First-principles data

* O(2×1)/Mo(110) with threefold-hollow adsorption at θ_O = 0.5, C atom (bonded to H, 2 C and Ru; one of 6 alike) of intact adsorbed (benzene)(1,3-cyclohexadiene)ruthenium, adsorbate coverage of 0.89 per nm²: PBEsol ΔSCF on r2SCAN+rVV10 geometries (remark: its lab check passed, but had no case like this; partly dissociated, with a bond stretched by over 18%; at best metastable, as a reacted form is lower) C 1s core-electron binding energy (CEBE) from EF on a scale anchored to one measured line 284.35 eV
* clean Rh(111) surface, C atom (in C5H5; bonded to H and 2 C, and to Rh of the surface; one of 5 alike) of reacted MgCp2 (split into C5H5Mg (on Rh) and C5H5 (on Rh)), adsorbate coverage of 1.01 per nm²: RPBE ΔSCF on r2SCAN+rVV10 geometries (remark: its lab check passed, but had no case like this; other products may be lower) C 1s core-electron binding energy (CEBE) from EF on a scale anchored to one measured line 284.11 eV
* dried amorphous SiO2, with strained, exposed Si and 1.4 free OH per nm², C atom (bonded to H and 2 C; one of 5 alike) of intact adsorbed aniline, coverage 0.69 per nm²: PBEsol ΔSCF on r2SCAN+rVV10 geometries (remark: its lab check passed, but had no case like this; one small patch, and a learned potential made the glass; the surface is metastable, as it has a lower form) carbon 1s ionisation energy referred to the adsorbate-free surface's vacuum level after calibration against a single measured line 290.70 eV
* InGaZnO₄ (amorphous, bare surface), C atom (bonded to 3 H and C; one of 2 alike) of intact adsorbed ZnEt2, adsorbate coverage of 0.86 per nm²: r2SCAN ΔSCF on r2SCAN+rVV10 geometries (remark: its lab check passed, but had no case like this; one small patch, and a learned potential made the glass; at best metastable, as a reacted form is lower) carbon 1s ionisation energy referred to the adsorbate-free surface's vacuum level after calibration against a single measured line 290.15 eV
* bare monoclinic HfO2(-111), C atom (bonded to 3 H and Si; one of 6 alike) of intact adsorbed SiMe3(NHSiMe3), coverage 0.76 per nm²: r2SCAN ΔSCF on r2SCAN+rVV10 geometries (remark: its lab check passed, but had no case like this; at best metastable, as a reacted form is lower) carbon 1s ionisation energy referred to the adsorbate-free surface's vacuum level after calibration against a single measured line 289.87 eV
* clean (100) surface of silicon with p(2×2) ordering of buckled dimers, C atom (bonded to 3 H and N; C-N 1.46 Å) of intact adsorbed HfCp(NMe2)3, adsorbate coverage of 0.85 per nm²: HSE06 ΔSCF on r2SCAN+rVV10 geometries (remark: its lab check passed, but had no case like this; partly dissociated, with a bond stretched by over 18%) carbon 1s ionisation energy referred to the adsorbate-free surface's vacuum level after calibration against a single measured line 290.58 eV
* clean Ir(111) surface, C atom (in C4MoO4; bonded to O and Mo; one of 3 alike) of reacted Mo(CO)6 (split into C4MoO4 (on Ir) and 2 × CO (on Ir)), adsorbate coverage of 0.98 per nm²: RPBE ΔSCF on r2SCAN+rVV10 geometries (remark: its lab check passed, but had no case like this; other products may be lower) C 1s core-electron binding energy (CEBE) from EF on a scale anchored to one measured line 285.41 eV
* Ru(0001)-p(2×2)-O (θ = 1/4, hcp sites), C atom (in C2H6ClSi; bonded to 3 H and Si; one of 2 alike) of reacted SiMe2Cl2 (split into C2H6ClSi (on O and Ru) and Cl (on Ru)), adsorbate coverage of 0.99 per nm²: RPBE ΔSCF on r2SCAN+rVV10 geometries (remark: its lab check passed, but had no case like this; other products may be lower; the hole is probably overscreened in this small cell) C 1s core-electron binding energy (CEBE) from EF on a scale anchored to one measured line 284.54 eV
* non-crystalline Si₃N₄ functionalized with NH₂ at 4.3 groups/nm² and NH at 4.3 groups/nm², C atom (in C7H6O; bonded to 3 C) of reacted benzaldehyde (inserted into a surface Si-N bond), adsorbate coverage of 0.86 per nm²: PBEsol ΔSCF on r2SCAN+rVV10 geometries (remark: its lab check passed, but had no case like this; one small patch, and a learned potential made the glass; the surface is metastable, as it has a lower form; other products may be lower) carbon 1s ionisation energy referred to the adsorbate-free surface's vacuum level after calibration against a single measured line 289.61 eV
* clean RuAl(110) surface, C atom (bonded to H and 2 C, and to Ru of the surface; one of 4 alike) of intact adsorbed benzotriazole, adsorbate coverage of 1.00 per nm²: PBEsol ΔSCF on r2SCAN+rVV10 geometries (remark: its lab check passed, but had no case like this) C 1s core-electron binding energy (CEBE) from EF on a scale anchored to one measured line 284.53 eV
* gaseous (1,5-cyclooctadiene)(ethylcyclopentadienyl)iridium (Ir(EtCp)(cod)), C atom (bonded to 2 H and 2 C; C-C 1.50 to 1.52 Å), single molecule in vacuum: r2SCAN ΔSCF on r2SCAN+rVV10 geometries (remark: its lab check passed, but lacked some of these elements) C 1s photoelectron peak position on a vacuum-referenced binding-energy scale calibrated with one experimental line 290.64 eV, ΔEB(C 1s) relative to C bound to 4 H in CH₄(g) -0.20 eV, initial-state contribution to the C 1s core-level shift relative to C bonded to 4 H in gas-phase CH₄ 0.87 eV, electronic relaxation part of the carbon 1s XPS shift, referenced to C attached to 4 H in CH₄ vapour -1.07 eV
* clean TiN(100) surface, C atom (in C2H6N; bonded to 3 H and N; one of 2 alike) of the adsorbed product of the step Hf(NMe2)4 → Hf(NMe2)3* + NMe2*, adsorbate coverage of 0.86 per nm²: PBEsol ΔSCF on r2SCAN+rVV10 geometries (remark: its lab check passed, but had no case like this; the program warned about the relaxation's electronic state; the product may have lower forms; the hole is probably overscreened in this small cell) C 1s core-electron binding energy (CEBE) from EF on a scale anchored to one measured line 286.03 eV
* clean W(110) surface, C atom (in C6H6N; bonded to H and 2 C, and to 2 W of the surface) of the adsorbed product of the step aniline → NHPh* + H* (aniline dissociates at a bond to H), adsorbate coverage of 0.88 per nm²: PBEsol ΔSCF on r2SCAN+rVV10 geometries (remark: its lab check passed, but had no case like this; the product may have lower forms) C 1s core-electron binding energy (CEBE) from EF on a scale anchored to one measured line 284.60 eV
* clean MgO(100) surface, C atom (bonded to 3 H and N; one of 2 alike) of intact adsorbed HNMe2, adsorbate coverage of 0.71 per nm²: PBEsol ΔSCF on r2SCAN+rVV10 geometries carbon 1s ionisation energy referred to the adsorbate-free surface's vacuum level after calibration against a single measured line 290.84 eV
* bare NiAl(110), C atom (bonded to 3 H and O; one of 4 alike) of intact adsorbed Ti(OMe)4, coverage 1.08 per nm²: r2SCAN ΔSCF on r2SCAN+rVV10 geometries (remark: its lab check passed, but had no case like this) C 1s core-electron binding energy (CEBE) from EF on a scale anchored to one measured line 286.40 eV
* bare (010) surface of NiSi (space group Pnma, b < a and b < c), C atom (in C4F5; bonded to 2 C, and to Ni of the surface) of reacted hexafluorobutadiene (split into C4F5 (on Ni and Si) and F (on Si)), adsorbate coverage of 0.89 per nm²: PBEsol ΔSCF on r2SCAN+rVV10 geometries (remark: its lab check passed, but had no case like this; the thin slab distorts; the surface is metastable, as it has a lower form; other products may be lower) C 1s core-electron binding energy (CEBE) from EF on a scale anchored to one measured line 283.35 eV